With HSE06-D3(BJ)//r2SCAN+rVV10, we obtain for the reaction Mo(CO)6 → Mo(CO)5* + CO on a-SiO2 surface covered with fluorine at 4.1 atoms/nm² (slab cell with a surface area of 1.45 nm²) (remark: r2SCAN+rVV10 missed its lab check on barriers; one patch of a glass that a learned potential made; the saddle may be that of another motion; the slab has a lower form) an activation barrier from the adsorbed state of 1.59 eV and an energy of the transition state with respect to the separated reactants of 0.84 eV.
Calculations on the etch step (*Si)2(*SiH)SiH + HF(g) + H2O(g) → (*Si)(*SiH)SiHF + *SiH + H2O(g) (HF breaking the Si-Si back bond, with H2O as the proton's relay) on Si(100)-(2×1), with one H on each dimer atom (1.18 nm² cell) with RPBE//r2SCAN+rVV10 (remark: r2SCAN+rVV10 missed its lab check on barriers) yield an activation energy from the adsorbed state of 1.62 eV, an ETS − E_separated reactants of 1.57 eV and an activation energy of the reverse reaction, measured from the adsorbed products of 1.56 eV.
With ωB97M-V//r2SCAN+rVV10, we obtain for the etch step (*Ge)2(*GeH)SiF + HF(g) + H2O(g) → (*Ge)2SiF2 + *GeH2 + H2O(g) (HF breaking the Si-Ge dimer bond, with H2O as the proton's relay) on 2×1-reconstructed Si0.5Ge0.5(100) surface, one H per dimer atom (Si site, starting bonds (Å): F 1.61, Ge 2.38, Ge 2.39, Ge 2.45, cell 1.22 nm²) (remark: r2SCAN+rVV10 missed its lab check on barriers; a higher saddle may lie on the way; a lower path may exist; one random arrangement of the alloy; the saddle covers only a later part of the step) an activation energy from the adsorbed state of 0.95 eV and an ETS − E_separated reactants of 0.11 eV.